- the reaction Ru(C2H5)Cp(CO)2* → Ru(CH3CH)Cp(CO)2* + H* on Ru(10-11): harmonic transition-state theory on r2SCAN+rVV10//rev-vdW-DF2 (remark: the same calculation in rev-vdW-DF2 missed its lab check on barriers; the barrier may be far too high, as the path may not begin at the reactant's lowest pose) decadic logarithm of the forward rate coefficient in s⁻¹ at 200 °C 7.9, decadic logarithm of the forward rate coefficient in s⁻¹ at 300 °C 8.9, decadic logarithm of the forward rate coefficient in s⁻¹ at 400 °C 9.7, log10 of the fraction of gas-phase collisions with the surface that lead to reaction at 300 °C 0.0
- dissociation of adsorbed CH2CHCH(CH2)O into adsorbed CH2CCH(CH2)O and H on Ir(100): harmonic transition-state theory on RPBE//rev-vdW-DF2 decadic logarithm of the forward rate coefficient in s⁻¹ at 200 °C 9.4, decadic logarithm of the forward rate coefficient in s⁻¹ at 300 °C 10.1, decadic logarithm of the forward rate coefficient in s⁻¹ at 400 °C 10.6, log10 of the reverse reaction rate per site in s⁻¹ at unit coverages and 300 °C 7.7
- F–H bond scission of HF* to F* + H* over Rh(100): harmonic transition-state theory on rev-vdW-DF2 (remark: this method missed its lab check on barriers) decadic logarithm of the forward rate coefficient in s⁻¹ at 200 °C 8.9, decadic logarithm of the forward rate coefficient in s⁻¹ at 300 °C 9.3, decadic logarithm of the forward rate coefficient in s⁻¹ at 400 °C 9.6, log10 of the reverse reaction rate per site in s⁻¹ at unit coverages and 300 °C 6.6, log10 of the fraction of gas-phase collisions with the surface that lead to reaction at 300 °C -2.3
- reaction MoCp2Cl2* + H* → MoCp2Cl* + HCl* on Mo(110): harmonic transition-state theory on rev-vdW-DF2 (remark: this method missed its lab check on barriers; the barrier may be far too high, as the path may not begin at the reactant's lowest pose; the path's real top is probably higher; probably too high; only an estimate, as no saddle converged) log10 of the forward reaction rate per site in s⁻¹ at unit coverages and 200 °C -19.8, log10 of the forward reaction rate per site in s⁻¹ at unit coverages and 300 °C -13.7, log10 of the forward reaction rate per site in s⁻¹ at unit coverages and 400 °C -9.4